Computed values

orthorhombic HfZrGe₂O₈ in C222 / PBE (remark: doubtful) / hole mass (harmonic mean over directions) 4.771 m_e